DFT results

CoSi (cobalt monosilicide) (space group Pnma), (100) surface plane, 7.9 Å thick layer | hybrid DFT (HSE06) | vacuum work function: 5.0 eV [lab value: CoSi (P213): work function = 4.87 eV (polycrystal)]